Computed values

oxygen on Cu(111) at +2% strain was studied in the mean of r²SCAN and BEEF-vdW, where its E_ad of O at 1/4 ML coverage equals -1.64 eV, its incremental adsorption energy of O from 1/4 to 1/2 ML coverage equals -0.39 eV, its energy of adsorption of additional oxygen from 1/2 up to 1 monolayer coverage equals 1.01 eV, its work function at 1/4 ML relative to the clean surface equals 1.01 eV, its perpendicular stretch frequency ν_⊥ of O adatoms at 1/4 ML equals 440 1/cm and its energy of interchanging the first and second layers of the O-covered surface equals 0.00 eV atom⁻¹.
O adsorbed on monolayer Re on Rh/Pd(111) under -4.9% strain was studied in the mean of r²SCAN and BEEF-vdW, where its E_ad of O at 1/4 ML coverage equals -3.05 eV, its incremental adsorption energy of O from 1/4 to 1/2 ML coverage equals -2.98 eV and its energy of interchanging the first and second layers of the O-covered surface equals 0.39 eV atom⁻¹.
Within r²SCAN, substitutional As on Si site 4 (1 Ti and 4 Si neighbors) in layer 2 of the a-Ti0.50Si0.50/Si interface (sample 15) is found to have a volume expansion caused by the dopant of 3.68 Å³, a residual energy after dopant removal of 0.0010 eV and an absolute value of the volume change that persists after the dopant is removed of 0.34 Å³.
oxygen on a monolayer of Al on Pd on Al(111) at +2% strain was studied in the mean of r²SCAN and BEEF-vdW, where its E_ad of O at 1/4 ML coverage equals -4.42 eV, its incremental adsorption energy of O from 1/4 to 1/2 ML coverage equals -4.77 eV, its energy of adsorption of additional oxygen from 1/2 up to 1 monolayer coverage equals -5.50 eV, its work function at 1/4 ML relative to the clean surface equals 0.04 eV, its perpendicular stretch frequency ν_⊥ of O adatoms at 1/4 ML equals 420 1/cm and its energy of interchanging the first and second layers of the O-covered surface equals 2.5 eV atom⁻¹.
Si hopping along O-Si⁴⁺-O at a Si(110)/SiO2 interface, model D (around 25: Si-O-Si 141° and 127°) was studied in HSE06 (CP2K, on a learned potential's structure, auxiliary basis: admm-tz2p), where its total-energy change for the migration step equals 0.870 eV.
the AlBr insertion step at the H3C–SiH3 bond was studied in CCSD(T) at the basis limit, where its insertion barrier height equals 175.55 kJ mol⁻¹, its ΔE_r equals -70.52 kJ mol⁻¹ and its singlet-triplet energy gap ΔE_ST of the attacker equals 277.34 kJ mol⁻¹.
substitutional Se on Si site 2 (2 Ti and 3 Si neighbors) in layer 1 of the a-Ti0.50Si0.50/Si interface (sample 13) was studied in HSE06 + spin-orbit coupling, where its ΔE_seg (bulk reference) equals -1.52 eV and its electron injection barrier shift equals -0.171 eV.
oxygen adsorbed on Tc(0001) strained by +5% was studied in the mean of r²SCAN and BEEF-vdW, where its energy of adsorption of additional oxygen from 1/2 up to 1 monolayer coverage equals -2.97 eV and its energy of interchanging the first and second layers of the O-covered surface equals 0.00 eV atom⁻¹.